Relaxed structures from a DFT study of these cases:
- an O vacancy with added N near the interface of amorphous Hf0.5Zr0.5O2 on amorphous SiO2
- an O vacancy near the interface of amorphous Hf0.5Zr0.5O2 on amorphous SiO2

They can include metastable forms and reference structures, such as a clean host or a free molecule. Learned potentials proposed many of the starting structures, and made any amorphous part.

A periodic cell (Hf20NO149Si35Zr20, charge -1), relaxed in r2SCAN:
225
Lattice="11 0 0 0 11 0 0 0 24.4819" pbc="T T T"
O 7.063 3.671 0.085
Hf 8.037 7.342 0.15
Si 8.036 2.356 0.194
Zr 3.277 10.724 0.275
O 0.769 8.621 0.461
O 1.202 3.272 0.558
O 7.069 1.219 0.902
Hf 4.323 7.571 0.957
O 9.348 2.784 1.081
Zr 10.621 4.668 1.167
O 1.543 0.231 1.312
O 6.249 7.98 1.26
Hf 10.79 10.215 1.261
O 8.709 5.758 1.363
O 9.061 8.682 1.434
Zr 7.326 10.092 1.521
O 3.962 0.84 1.895
O 3.412 9.238 1.922
O 9.139 0.163 2.006
Zr 2.24 2.128 2.102
O 4.211 3.293 2.431
O 0.582 5.963 2.361
O 3.393 6.694 2.509
Hf 5.688 1.908 2.688
O 7.42 2.931 2.93
O 5.865 10.8 2.918
O 0.252 9.09 2.992
O 0.299 1.688 3.058
Hf 9.334 1.924 3.14
Hf 7.831 4.918 3.062
O 9.811 4.159 3.223
O 1.801 3.689 3.405
Hf 1.679 7.63 3.351
O 7.635 9.223 3.371
O 5.891 5.425 3.468
Zr 9.394 8.274 3.543
Zr 3.853 4.939 3.617
Zr 3.701 10.459 3.567
O 2.598 1.073 3.984
O 8.266 6.629 4.1
O 8.3 0.624 4.409
Zr 0.342 5.041 4.427
O 5.444 1.705 4.644
O 10.94 7.133 4.611
O 2.756 8.796 4.571
O 2.197 6.027 4.679
Zr 6.709 10.211 4.894
Hf 1.176 2.05 5.072
O 10.044 2.426 5.226
O 7.587 4.411 5.269
O 4.707 10.239 5.257
O 3.938 3.922 5.352
O 6.18 8.259 5.405
Zr 6.553 6.294 5.452
O 9.307 9 5.48
O 0.371 0.217 5.704
O 4.537 6.339 5.653
O 1.312 3.938 5.863
O 10.131 5.315 6.142
Zr 9.305 0.364 6.16
Hf 4.198 8.424 6.241
Hf 4.54 2.241 6.376
Zr 8.916 3.672 6.553
Zr 9.888 7.316 6.564
O 2.511 1.697 6.657
Hf 2.83 5.229 6.659
O 7.382 10.659 6.748
O 7.901 6.659 7.028
O 8.486 1.83 7.239
Zr 1.016 10.112 7.244
O 0.608 8.084 7.281
O 2.96 9.848 7.291
O 3.191 7.086 7.54
O 4.974 0.621 7.562
O 6.057 2.911 7.575
O 9.949 10.327 7.827
O 3.524 3.744 7.965
O 5.173 8.759 7.968
O 0.075 3.002 8.084
O 1.299 5.524 8.052
Zr 6.859 1.003 8.3
O 8.789 4.273 8.483
O 5.654 5.773 8.457
Zr 1.911 2.309 8.591
O 1.096 0.414 8.779
Hf 7.695 6.031 8.997
O 9.713 6.636 9.03
Hf 1.764 7.364 9.032
Hf 4.084 10.462 9.025
Zr 10.805 4.646 9.206
Hf 5.192 3.917 9.347
Hf 4.862 7.454 9.447
O 3.467 1.391 9.585
O 3.175 8.739 9.646
O 6.118 10.467 9.643
O 8.514 1.091 9.735
O 0.459 8.884 9.778
Zr 10.226 10.763 9.824
O 6.927 7.624 9.897
O 6.078 2.164 10.096
O 3.324 6.259 10.097
O 6.988 4.574 10.28
O 1.395 3.552 10.351
O 0.809 6.154 10.521
Hf 8.028 2.861 10.694
O 9.062 9.3 10.745
O 9.849 3.731 10.93
Zr 10.329 7.602 10.934
N 4.071 3.822 11.056
Zr 7.062 9.404 11.07
O 10.903 0.94 11.206
O 5.079 8.383 11.383
O 3.96 10.697 11.362
Hf 4.189 1.841 11.526
Hf 2.602 5.099 11.559
Hf 0.285 2.689 11.942
O 8.838 6.594 11.92
Si 4.166 9.397 12.284
O 7.296 10.908 12.305
O 2.356 1.915 12.45
O 7.914 2.424 12.573
O 0.333 7.74 12.62
O 5.447 1.671 13.037
O 2.862 8.802 13.039
O 0.991 4.375 13.089
O 7.202 8.199 13.083
Si 6.988 1.227 13.18
O 3.42 5.976 13.174
Si 8.313 7.013 13.366
O 5.169 9.759 13.547
Si 1.793 1.468 13.934
O 0.279 1.978 13.85
O 1.869 10.9 14.14
O 7.639 5.823 14.223
Si 0.02 7.551 14.178
O 9.411 7.736 14.325
Si 6.13 8.681 14.258
O 9.613 4.168 14.393
Si 2.228 9.38 14.424
Si 0.215 4.555 14.539
Si 4.28 6.068 14.513
O 5.331 7.329 14.584
O 7.405 0.939 14.72
O 5.024 4.63 14.733
O 0.397 6.133 14.822
O 2.757 2.178 15.005
O 0.895 8.656 14.955
Si 8.353 4.768 15.231
O 7.034 9.392 15.407
O 3.306 9.295 15.629
O 7.192 3.797 15.85
O 0.67 3.876 15.94
O 3.452 6.295 15.915
Si 7.664 10.85 15.857
Si 5.576 3.899 16.07
O 9.229 10.894 16.32
O 4.931 2.433 16.367
Si 3.378 1.992 16.479
O 9.035 5.517 16.492
O 3.085 0.505 17.015
O 0.317 1.42 16.956
Si 3.356 9.929 17.107
O 6.904 0.264 17.218
Si 0.894 2.938 17.225
O 5.058 4.788 17.35
Si 4.2 6.177 17.349
Si 10.013 0.637 17.537
O 2.497 2.92 17.48
O 5.328 7.312 17.607
O 4.811 9.824 17.716
Si 8.926 5.715 18.077
O 2.407 9.075 18.097
O 9.156 1.782 18.335
Si 6.169 10.357 18.309
O 7.643 6.554 18.445
O 3.104 6.464 18.511
O 0.171 3.443 18.593
O 10.221 6.519 18.596
O 6.989 9.023 18.726
O 10.368 10.544 18.685
O 8.719 4.309 18.835
Si 6.434 7.503 18.767
Si 9.689 3.079 19.161
Si 2.603 7.874 19.175
O 5.933 0.241 19.625
O 1.196 7.618 19.855
Si 10.66 7.213 19.979
O 5.877 7.084 20.231
Si 9.879 10.183 20.192
O 3.631 8.366 20.346
O 9.838 8.574 20.32
O 8.409 10.764 20.52
Si 6.997 0.49 20.802
O 9.658 2.851 20.777
O 7.187 2.078 20.927
O 10.447 6.149 21.19
Si 4.702 7.535 21.247
O 10.914 10.871 21.24
Si 8.352 2.839 21.745
O 3.917 6.263 21.864
O 7.805 4.31 22.12
O 6.34 10.942 22.16
O 5.399 8.479 22.382
O 1.046 7.483 22.641
Si 0.427 0.288 22.71
O 0.988 1.83 22.712
Si 10.667 6.568 22.747
O 5.205 4.202 22.808
O 2.602 4.076 22.897
Si 3.875 5.113 23.025
O 1.729 10.238 23.031
O 8.569 2.042 23.156
Si 6.124 9.711 23.153
Si 6.696 4.614 23.276
O 9.429 7.433 23.262
Si 1.957 2.775 23.636
Si 1.614 8.626 23.596
O 6.768 6.153 23.669
O 10.832 5.338 23.792
O 7.502 9.32 23.916
O 10.417 10.954 23.894
O 3.188 8.557 23.977
O 3.075 1.766 24.243
O 3.928 5.878 24.442
O 5.238 10.238 24.415

A periodic cell (Hf20NO149Si35Zr20, charge +1), relaxed in r2SCAN:
225
Lattice="11 0 0 0 11 0 0 0 24.4819" pbc="T T T"
O 7.027 3.72 0.064
Hf 7.985 7.388 0.081
Si 7.979 2.397 0.168
Zr 3.239 10.759 0.257
O 1.143 3.309 0.547
O 0.725 8.662 0.455
O 7.018 1.281 0.929
Hf 4.279 7.591 0.93
O 9.29 2.825 1.066
Zr 10.577 4.703 1.14
O 6.199 8.014 1.215
Hf 10.746 10.267 1.229
O 1.513 0.265 1.318
O 8.653 5.862 1.399
O 9.011 8.736 1.387
Zr 7.262 10.127 1.488
O 3.934 0.879 1.884
O 3.353 9.259 1.931
O 9.083 0.191 1.995
Zr 2.207 2.159 2.057
O 0.567 5.973 2.344
O 4.185 3.342 2.45
O 3.357 6.719 2.508
Hf 5.656 1.948 2.684
O 7.363 3.017 2.944
O 5.81 10.829 2.935
O 0.229 1.734 3.031
O 0.193 9.119 2.965
Hf 9.261 1.966 3.092
Hf 7.794 5.003 3.064
O 9.752 4.21 3.213
Hf 1.632 7.674 3.311
O 7.545 9.207 3.328
O 1.746 3.688 3.425
Zr 9.322 8.293 3.439
O 5.862 5.497 3.522
Zr 3.663 10.487 3.543
Zr 3.842 4.998 3.615
O 2.55 1.092 3.949
O 8.248 6.652 4.213
O 8.211 0.668 4.379
Zr 0.308 5.055 4.391
O 10.88 7.158 4.536
O 2.684 8.822 4.593
O 5.416 1.728 4.66
O 2.14 6.047 4.684
Zr 6.664 10.207 4.873
Hf 1.125 2.091 4.987
O 9.964 2.479 5.222
O 7.478 4.425 5.34
O 4.655 10.241 5.264
O 3.905 3.939 5.37
O 9.234 9.081 5.377
Zr 6.487 6.292 5.541
O 6.145 8.264 5.463
O 0.275 0.284 5.62
O 4.448 6.379 5.609
O 1.255 3.925 5.883
Zr 9.212 0.456 6.118
O 10.103 5.331 6.107
Hf 4.148 8.434 6.217
Hf 4.521 2.253 6.361
Zr 9.807 7.373 6.378
Zr 8.863 3.731 6.526
O 2.487 1.652 6.6
Hf 2.78 5.23 6.612
O 7.299 10.752 6.743
O 7.958 6.714 7.047
Zr 0.915 10.173 7.126
O 0.516 8.13 7.185
O 8.429 1.905 7.259
O 2.829 9.719 7.402
O 4.885 0.635 7.6
O 3.249 7.027 7.608
O 5.959 2.957 7.677
O 9.877 10.358 7.766
O 3.46 3.753 7.986
O 1.246 5.602 7.995
O 5.121 8.804 7.962
Zr 6.781 1.04 8.309
O 0.174 3.031 8.335
O 5.765 5.787 8.271
Zr 1.968 2.212 8.506
O 8.841 4.315 8.526
O 0.994 0.411 8.687
Hf 1.673 7.5 8.821
Hf 7.742 6.083 9.004
Hf 4.058 10.36 9.03
Zr 10.811 4.753 9.202
O 9.776 6.66 9.162
Hf 5.063 4.067 9.354
Hf 4.906 7.403 9.415
O 3.366 1.241 9.612
O 8.416 1.199 9.749
O 3.176 8.54 9.742
O 0.434 8.957 9.742
O 6.094 10.521 9.667
O 6.941 7.687 9.829
Zr 10.176 10.804 9.766
O 3.916 5.846 10.24
O 5.865 2.355 10.258
O 6.931 4.652 10.269
O 1.045 6.245 10.44
O 1.897 3.459 10.551
Hf 8.089 2.993 10.667
O 9.095 9.325 10.787
O 10.04 3.728 10.928
N 3.362 3.564 11.014
Zr 10.398 7.662 10.969
O 10.896 0.965 11.139
Zr 7.068 9.421 11.084
O 5.121 8.351 11.375
O 3.964 10.612 11.375
Hf 4.192 1.656 11.527
Hf 2.536 5.361 11.711
O 8.859 6.589 11.8
Hf 0.437 2.605 12.009
Si 4.201 9.32 12.312
O 7.295 10.947 12.28
O 2.348 1.679 12.519
O 7.91 2.483 12.515
O 0.501 7.417 12.621
O 5.454 1.689 13.034
O 7.253 8.171 13.038
O 1.057 4.364 13.139
O 2.866 8.797 13.051
Si 7.016 1.275 13.16
O 3.517 6.042 13.264
Si 8.347 6.953 13.274
O 5.22 9.708 13.541
O 0.308 1.979 13.897
Si 1.795 1.357 14.033
O 7.694 5.735 14.095
Si 0.086 7.392 14.184
O 9.484 7.657 14.193
Si 6.229 8.671 14.256
O 1.717 10.801 14.276
O 9.658 4.12 14.507
Si 2.226 9.311 14.466
Si 0.264 4.459 14.627
Si 4.39 6.085 14.619
O 5.463 7.318 14.641
O 7.468 0.975 14.684
O 5.073 4.619 14.775
O 0.423 6.031 14.943
O 0.926 8.516 14.948
O 2.806 2.061 15.048
Si 8.367 4.788 15.244
O 7.164 9.411 15.339
O 3.343 9.252 15.619
Si 7.747 10.878 15.82
O 7.24 3.787 15.858
O 0.753 3.776 16.003
O 3.574 6.318 16.01
Si 5.63 3.854 16.104
O 5.014 2.372 16.334
O 9.308 10.918 16.271
Si 3.475 1.919 16.514
O 8.888 5.709 16.47
O 0.432 1.332 17
O 3.237 0.437 17.07
Si 3.452 9.854 17.111
O 6.956 0.232 17.177
Si 1.001 2.846 17.298
O 5.087 4.686 17.402
Si 4.329 6.13 17.443
Si 10.088 0.582 17.537
O 2.607 2.849 17.517
O 4.934 9.654 17.63
O 5.554 7.16 17.658
Si 8.99 5.724 18.078
O 2.479 9.036 18.098
O 9.24 1.717 18.347
Si 6.251 10.278 18.253
O 10.341 6.474 18.542
O 3.252 6.47 18.6
O 0.288 3.335 18.671
O 8.845 4.235 18.655
O 7.124 8.984 18.688
O 10.376 10.453 18.662
O 7.808 6.5 18.788
Si 6.572 7.471 18.87
Si 9.762 3.028 19.151
Si 2.663 7.87 19.212
O 5.952 0.158 19.561
Si 10.711 7.18 19.946
O 1.25 7.584 19.861
Si 9.88 10.136 20.176
O 5.911 7.178 20.316
O 9.876 8.528 20.31
O 3.642 8.427 20.394
O 8.409 10.712 20.524
Si 6.991 0.45 20.752
O 9.633 2.871 20.77
O 7.18 2.04 20.86
O 10.466 6.127 21.167
O 10.902 10.868 21.217
Si 4.694 7.58 21.291
Si 8.304 2.831 21.703
O 3.893 6.297 21.867
O 7.735 4.297 22.065
O 6.29 10.946 22.111
O 5.348 8.491 22.478
O 1.013 7.513 22.64
Si 0.397 0.319 22.678
O 0.955 1.861 22.688
Si 10.634 6.596 22.711
O 5.152 4.215 22.801
O 2.548 4.117 22.891
Si 3.833 5.139 23.013
O 1.7 10.277 23.034
O 8.498 2.054 23.138
Si 6.652 4.629 23.232
O 9.388 7.464 23.209
Si 6.082 9.763 23.153
Si 1.903 2.816 23.617
O 6.747 6.17 23.621
Si 1.571 8.663 23.588
O 10.769 5.383 23.79
O 10.387 0.004 23.873
O 7.471 9.384 23.909
O 3.145 8.602 23.985
O 3.014 1.818 24.267
O 3.892 5.898 24.439
O 5.218 10.318 24.427

A periodic cell (Hf20NO149Si35Zr20, charge +2, net moment 1 μB), relaxed in r2SCAN:
225
Lattice="11 0 0 0 11 0 0 0 24.4819" pbc="T T T"
Si 7.958 2.417 0.15
O 6.996 3.729 0.059
Hf 7.981 7.385 0.083
Zr 3.231 10.789 0.218
O 0.672 8.706 0.429
O 1.134 3.31 0.549
O 7.005 1.304 0.936
Hf 4.276 7.622 0.905
O 9.273 2.842 1.044
Zr 10.589 4.714 1.139
O 6.195 8.024 1.197
Hf 10.749 10.321 1.23
O 1.544 0.282 1.29
O 9.022 8.771 1.345
O 8.659 5.942 1.504
Zr 7.258 10.124 1.456
O 3.964 0.894 1.857
O 9.058 0.201 1.99
Zr 2.228 2.166 2.031
O 3.311 9.251 1.962
O 0.633 5.969 2.311
O 4.228 3.38 2.462
O 3.43 6.731 2.523
Hf 5.688 1.968 2.641
O 0.217 9.141 2.936
O 5.835 10.812 2.926
O 0.231 1.706 2.976
O 7.378 3.059 2.978
Hf 9.259 1.975 3.065
O 9.799 4.208 3.21
Hf 7.854 5.042 3.188
Hf 1.687 7.717 3.285
O 7.536 9.131 3.277
O 1.74 3.647 3.428
Zr 9.351 8.274 3.362
Zr 3.723 10.5 3.523
Zr 3.938 5.04 3.643
O 5.93 5.518 3.663
O 2.576 1.079 3.924
O 8.198 0.666 4.357
Zr 0.379 5.071 4.353
O 8.347 6.674 4.355
O 10.953 7.185 4.46
O 5.397 1.69 4.609
O 2.708 8.828 4.632
O 2.2 6.043 4.685
Zr 6.73 10.128 4.835
Hf 1.136 2.092 4.927
O 10.004 2.436 5.191
O 9.248 9.134 5.291
O 4.718 10.194 5.26
O 3.938 3.919 5.391
O 7.587 4.438 5.445
O 0.304 0.26 5.529
O 6.192 8.209 5.533
O 4.453 6.376 5.661
Zr 6.529 6.239 5.753
O 1.291 3.898 5.889
O 10.18 5.357 6.038
Zr 9.255 0.441 6.055
Hf 4.188 8.415 6.21
Hf 4.524 2.187 6.289
Zr 9.835 7.388 6.258
O 2.489 1.585 6.573
Zr 9.028 3.717 6.572
Hf 2.799 5.21 6.62
O 7.345 10.705 6.723
Zr 0.982 10.196 7.034
O 8.094 6.797 7.132
O 0.521 8.168 7.137
O 8.497 1.876 7.252
O 2.846 9.587 7.462
O 4.875 0.607 7.622
O 6.022 2.87 7.56
O 9.979 10.392 7.731
O 3.389 6.923 7.761
O 3.494 3.735 7.992
O 1.261 5.644 7.997
O 5.165 8.804 7.999
O 5.929 5.766 8.107
Zr 6.848 0.958 8.249
O 0.2 3.043 8.308
Zr 1.981 2.22 8.445
O 8.976 4.366 8.501
O 1.119 0.379 8.647
Hf 1.708 7.58 8.757
Hf 7.898 6.089 9.056
Hf 4.09 10.377 9.057
Hf 5.282 3.979 9.151
Zr 10.963 4.721 9.332
O 9.898 6.652 9.31
Hf 4.935 7.375 9.342
O 6.126 10.507 9.646
O 8.452 1.113 9.736
O 3.393 1.388 9.652
Zr 10.269 10.812 9.726
O 6.945 7.664 9.794
O 3.242 8.511 9.779
O 0.482 9 9.785
O 5.927 2.29 10.196
O 7.002 4.596 10.179
O 4.204 5.522 10.268
O 1.206 6.448 10.428
Hf 8.04 2.881 10.69
O 1.376 3.876 10.721
O 9.167 9.336 10.785
O 0.028 1.055 11.026
O 9.827 3.753 11.02
N 3.873 4.421 11.023
Zr 10.467 7.682 10.988
Zr 7.128 9.402 11.034
O 5.165 8.4 11.307
O 4.024 10.718 11.371
Hf 4.229 1.76 11.493
O 8.837 6.604 11.714
Hf 0.271 2.688 12.019
Hf 2.041 5.451 12.075
Si 4.235 9.352 12.245
O 7.276 10.878 12.302
O 2.468 2.099 12.479
O 7.921 2.396 12.553
O 0.596 7 12.686
O 2.87 8.761 12.879
O 5.456 1.653 13.004
O 7.214 8.136 12.999
Si 7.006 1.204 13.187
Si 8.328 6.941 13.196
O 0.905 4.379 13.405
O 3.348 6.065 13.409
O 5.181 9.678 13.545
O 0.356 1.86 13.846
Si 1.913 1.496 13.938
O 9.52 7.694 14.012
O 2.142 10.924 13.981
O 7.723 5.734 14.063
Si 0.093 7.384 14.202
Si 6.206 8.635 14.237
Si 2.275 9.37 14.281
O 5.437 7.288 14.64
O 0.841 8.729 14.628
O 7.42 0.93 14.717
Si 4.324 6.091 14.693
O 9.622 4.151 14.769
O 5.003 4.619 14.823
Si 0.191 4.552 14.914
O 2.78 2.201 15.073
O 0.362 6.149 15.186
Si 8.281 4.876 15.339
O 7.173 9.358 15.305
O 3.244 9.122 15.533
Si 7.749 10.815 15.826
O 7.175 3.854 15.924
Si 5.564 3.843 16.148
O 3.558 6.337 16.105
O 0.763 3.815 16.206
O 9.318 10.882 16.244
O 5.018 2.329 16.333
Si 3.476 1.878 16.501
O 8.701 5.91 16.515
O 3.242 0.347 16.888
O 0.427 1.29 17.014
Si 3.451 9.767 17.001
O 6.989 0.141 17.203
Si 1.027 2.763 17.416
Si 10.064 0.555 17.529
O 4.977 4.609 17.463
Si 4.296 6.086 17.535
O 4.957 9.568 17.471
O 2.632 2.715 17.603
O 5.574 7.045 17.751
Si 8.969 5.78 18.109
O 2.507 9.009 18.059
Si 6.217 10.184 18.228
O 9.212 1.704 18.312
O 8.961 4.231 18.502
O 10.318 6.555 18.529
O 3.222 6.46 18.682
O 7.085 8.907 18.721
O 10.323 10.431 18.666
O 0.329 3.199 18.808
O 7.81 6.418 18.988
Si 6.566 7.395 18.971
Si 9.748 2.998 19.139
Si 2.648 7.893 19.23
O 5.862 0.075 19.52
O 1.216 7.675 19.863
Si 10.689 7.227 19.954
Si 9.814 10.149 20.183
O 5.877 7.153 20.407
O 3.632 8.461 20.403
O 9.827 8.545 20.353
O 8.332 10.715 20.495
Si 6.893 0.414 20.714
O 9.509 2.874 20.739
O 7.059 2.007 20.841
O 10.47 6.141 21.151
O 10.819 10.911 21.217
Si 4.637 7.585 21.33
Si 8.187 2.81 21.673
O 3.8 6.315 21.872
O 7.634 4.281 22.033
O 6.202 10.896 22.076
O 1 7.519 22.645
O 5.283 8.457 22.55
Si 0.355 0.353 22.666
O 0.926 1.889 22.669
Si 10.622 6.6 22.702
O 5.088 4.243 22.825
O 2.489 4.147 22.889
Si 3.77 5.165 23.021
O 1.658 10.304 23
O 8.423 2.048 23.111
Si 6.598 4.636 23.233
O 9.367 7.457 23.197
Si 6.052 9.742 23.158
Si 1.874 2.831 23.602
O 6.736 6.169 23.637
Si 1.53 8.698 23.573
O 10.74 5.388 23.788
O 10.367 0.066 23.887
O 7.46 9.381 23.884
O 3.101 8.657 23.996
O 3.006 1.841 24.237
O 3.838 5.936 24.441
O 5.22 10.309 24.453

A periodic cell (Hf20NO149Si35Zr20, charge +3), relaxed in r2SCAN:
225
Lattice="11 0 0 0 11 0 0 0 24.4819" pbc="T T T"
Si 7.966 2.406 0.131
O 6.99 3.711 0.07
Hf 7.981 7.376 0.057
Zr 3.221 10.79 0.177
O 0.648 8.691 0.399
O 1.134 3.306 0.534
O 7.018 1.284 0.917
Hf 4.283 7.624 0.876
O 9.283 2.833 1.023
Zr 10.598 4.718 1.109
O 6.203 8.027 1.202
Hf 10.75 10.311 1.199
O 1.547 0.271 1.275
O 9.019 8.756 1.337
Zr 7.262 10.104 1.441
O 8.674 5.916 1.455
O 3.962 0.886 1.821
O 9.074 0.191 1.987
Zr 2.234 2.163 1.998
O 3.281 9.216 1.961
O 0.649 5.966 2.303
O 4.241 3.371 2.424
O 3.448 6.716 2.508
Hf 5.699 1.956 2.57
O 7.387 3.048 2.945
O 0.234 9.133 2.915
O 5.823 10.796 2.89
O 0.251 1.726 2.959
Hf 9.274 1.973 3.037
Hf 7.864 5.025 3.125
O 9.807 4.211 3.192
Hf 1.705 7.713 3.251
O 7.56 9.159 3.288
O 1.782 3.655 3.425
Zr 9.369 8.286 3.352
Zr 3.716 10.492 3.485
Zr 3.935 5.02 3.606
O 5.936 5.515 3.621
O 2.595 1.084 3.892
O 8.21 0.677 4.349
Zr 0.393 5.066 4.334
O 8.336 6.676 4.301
O 10.963 7.173 4.447
O 5.454 1.667 4.553
O 2.708 8.818 4.632
O 2.217 6.03 4.683
Zr 6.713 10.177 4.802
Hf 1.157 2.095 4.899
O 10.023 2.444 5.175
O 9.304 9.128 5.291
O 4.695 10.232 5.25
O 3.985 3.916 5.389
O 7.579 4.442 5.413
O 0.329 0.264 5.511
O 6.184 8.251 5.494
Zr 6.545 6.274 5.637
O 4.473 6.389 5.647
O 1.319 3.886 5.904
Zr 9.285 0.438 6.029
O 10.192 5.342 6.015
Hf 4.56 2.148 6.206
Zr 9.855 7.376 6.241
Hf 4.186 8.431 6.177
O 2.542 1.574 6.504
Zr 9.012 3.718 6.534
Hf 2.826 5.21 6.6
O 7.362 10.697 6.706
Zr 0.989 10.157 6.996
O 8.085 6.777 7.086
O 0.538 8.133 7.142
O 8.549 1.861 7.249
O 6.111 2.848 7.473
O 2.863 9.588 7.455
O 4.896 0.643 7.64
O 9.997 10.39 7.715
O 3.411 6.923 7.765
O 3.548 3.722 7.988
O 1.308 5.633 8.037
O 5.189 8.829 7.979
Zr 6.897 0.912 8.233
O 5.903 5.771 8.152
Zr 2.034 2.189 8.376
O 0.281 3.033 8.422
O 9.038 4.383 8.468
O 1.153 0.361 8.593
Hf 1.724 7.586 8.779
Hf 5.382 3.907 9.001
Hf 7.915 6.096 9.011
Hf 4.088 10.402 9.055
O 9.894 6.666 9.318
Hf 4.971 7.423 9.289
Zr 10.998 4.745 9.352
O 8.456 1.136 9.736
O 3.382 1.388 9.661
O 6.129 10.504 9.658
Zr 10.305 10.83 9.704
O 6.976 7.671 9.778
O 3.262 8.518 9.771
O 0.49 9.024 9.775
O 7.042 4.582 10.127
O 5.889 2.334 10.217
O 4.133 5.325 10.249
O 1.19 6.504 10.478
Hf 8.09 2.897 10.697
O 1.481 3.981 10.829
O 9.166 9.375 10.771
O 0.074 1.084 10.991
O 9.894 3.752 11.024
Zr 10.442 7.721 10.985
N 3.649 4.539 11.114
Zr 7.13 9.396 11.066
O 5.159 8.36 11.3
O 4.011 10.687 11.359
Hf 4.215 1.724 11.515
O 8.854 6.652 11.774
Hf 0.346 2.682 12.037
Hf 1.909 5.58 12.247
Si 4.213 9.313 12.231
O 7.276 10.888 12.308
O 2.474 2.091 12.512
O 7.917 2.413 12.55
O 0.502 7.074 12.754
O 2.839 8.733 12.871
O 5.455 1.656 13.006
O 7.184 8.137 13.018
Si 7.011 1.219 13.193
Si 8.308 6.956 13.251
O 0.835 4.389 13.482
O 3.307 6.093 13.51
O 5.153 9.663 13.527
O 0.356 1.825 13.838
Si 1.915 1.473 13.972
O 2.175 10.909 13.974
O 7.703 5.719 14.076
O 9.447 7.721 14.132
Si 0.02 7.437 14.293
Si 6.179 8.646 14.258
Si 2.268 9.355 14.29
O 7.419 0.956 14.722
O 5.426 7.298 14.686
O 0.816 8.768 14.671
Si 4.31 6.109 14.78
O 9.59 4.158 14.871
O 4.973 4.629 14.879
Si 0.148 4.577 15.002
O 2.759 2.191 15.11
O 0.329 6.182 15.24
O 7.15 9.39 15.3
Si 8.236 4.894 15.388
O 3.244 9.091 15.528
Si 7.746 10.836 15.828
O 7.143 3.86 15.969
Si 5.536 3.836 16.198
O 3.554 6.352 16.191
O 9.318 10.891 16.229
O 0.772 3.836 16.261
O 5.003 2.315 16.353
Si 3.467 1.854 16.533
O 8.626 5.961 16.543
O 3.242 0.315 16.889
O 0.422 1.294 17.017
Si 3.469 9.737 16.998
O 6.996 0.153 17.211
O 4.986 9.543 17.429
Si 10.054 0.559 17.524
Si 1.028 2.755 17.453
O 4.948 4.583 17.522
O 2.63 2.684 17.641
Si 4.294 6.069 17.614
O 5.584 7.013 17.81
Si 8.958 5.8 18.124
O 2.542 8.983 18.068
Si 6.226 10.169 18.215
O 9.199 1.71 18.301
O 8.983 4.24 18.467
O 10.314 6.582 18.507
O 7.107 8.9 18.705
O 10.298 10.428 18.655
O 0.327 3.177 18.845
O 3.227 6.447 18.763
Si 6.588 7.397 19.01
Si 9.735 3 19.133
O 7.824 6.41 19.058
Si 2.65 7.895 19.266
O 5.84 0.045 19.509
Si 10.679 7.243 19.94
O 1.2 7.709 19.864
Si 9.789 10.15 20.173
O 3.621 8.472 20.447
O 9.803 8.547 20.352
O 5.899 7.206 20.451
O 8.309 10.717 20.494
Si 6.862 0.4 20.706
O 9.466 2.881 20.726
O 7.016 1.994 20.843
O 10.468 6.138 21.124
O 10.799 10.915 21.201
Si 4.633 7.587 21.355
Si 8.15 2.804 21.659
O 3.808 6.297 21.863
O 7.599 4.272 22.037
O 6.167 10.868 22.064
Si 0.337 0.355 22.644
O 1 7.511 22.621
O 5.264 8.426 22.61
O 0.908 1.891 22.651
Si 10.625 6.59 22.673
O 2.469 4.15 22.871
O 5.065 4.22 22.856
Si 3.754 5.158 23.017
O 1.641 10.305 22.983
O 8.41 2.039 23.093
Si 6.576 4.62 23.246
O 9.364 7.436 23.178
Si 6.042 9.731 23.162
Si 1.516 8.695 23.549
Si 1.86 2.831 23.575
O 6.712 6.152 23.659
O 10.755 5.38 23.763
O 10.355 0.07 23.872
O 7.461 9.378 23.873
O 3.084 8.667 23.987
O 2.994 1.838 24.209
O 3.81 5.939 24.433
O 5.215 10.297 24.463
